Computed values

## NbVO5 (Pnma)
PBEsol results
mean atomic volume: 16 Å³ per atom

## LaPt₃Ga₄ (P4/mmm, No. 123)
PET-OMAD-S (machine-learned potential) results
lowest q = 0 optical phonon frequency ν_opt (minus sign if imaginary): 44.80 cm^-1

## YZrPt₄Al₂ (P6̄m2, No. 187)
PBEsol results
calculated band-gap energy: 0.0 eV

## YScIn₂N₄ (Pmm2, No. 25), ε_[001] = -1%, uniaxial
GW (G0W0@HSE06) results
calculated lowest direct bandgap: 2.757 eV

## Zr₃NiIn₂ (P3̄m1, No. 164)
r²SCAN results
lowest q = 0 optical phonon frequency ν_opt (minus sign if imaginary): -114.2 cm^-1

## SrMgCu2Zn2 (P-3m1)
LDA results
remark: doubtful: it includes the strain energy of another functional's geometry
E_form: -0.1 eV atom⁻¹

## Mg₄Mn₄Sn₂SiGe (Imm2, No. 44)
r²SCAN results
avg. distance from Sn to its 4 NNs: 2.739 Å

## CsRbV₂N₄ (F4̄3m, No. 216)
rev-vdW-DF2 results
Debye temperature (elastic): 393.2 K

## NiCu₂In₄ (R3̄m, No. 166), +3% equibiaxial strain in (0001), other strain components zero
PET-MAD-S 1.6 (machine-learned potential) results
lowest q = 0 optical phonon frequency ν_opt (minus sign if imaginary): 61.11 cm^-1

## Hf2MnIr (Fm-3m)
WC results
remark: doubtful
mean Fermi velocity ⟨vF⟩: 3.385 10⁵ m/s

## Zr₂CuAs₄ (P4̄m2, No. 115), -0.75% (001) biaxial strain
r2SCAN+SOC results
density of states N(E) averaged over approximately EF ± 0.2 eV: 0.208 states/eV per atom
energy relative to the unstrained structure: 1.305 meV/atom
average in-plane stress (tensile positive): -1.372 GPa

## Sc₂ZrGa (Pmm2, No. 25)
PBEsol results
density of states N(E) averaged over approximately EF ± 0.2 eV: 1.022 states/eV per atom
mean Fermi velocity ⟨vF⟩: 2.380 10⁵ m/s
Voigt–Reuss–Hill shear modulus: 36.56 GPa
isotropic Young's modulus in the Voigt–Reuss–Hill (VRH) scheme: 94.85 GPa
isotropically averaged Drude plasma energy: 3.135 eV
directionally averaged resistivity–mean free path product: 16.07 10⁻¹⁶ Ω m²

## ZrWAg (P4/nmm, No. 129)
PBEsol results
density of states N(E) averaged over approximately EF ± 0.2 eV: 0.615 states/eV per atom
Voigt–Reuss–Hill shear modulus: 48.95 GPa
isotropic Young's modulus in the Voigt–Reuss–Hill (VRH) scheme: 133.4 GPa
elastic stiffness coefficient c11: 256.3 GPa
elastic stiffness coefficient c12: 125.0 GPa
elastic stiffness coefficient c13: 148.3 GPa

## IrPdO4 (Cmmm)
BLYP results
remark: doubtful: it includes the strain energy of another functional's geometry
E_form: -0.7 eV atom⁻¹

## Sc₃Co (P6₃/mmc, No. 194), lattice parameters set to Sc₃Sn values
MVS results
calculated band-gap energy: 0.0 eV

## W₂Al₂S₅O₃ (Imm2, No. 44)
rev-vdW-DF2 results
remark: doubtful: it includes the strain energy of another functional's geometry
alloy formation enthalpy from the Cmmm parent compounds WAlO₄ and WAlS₄: 59.53 meV/atom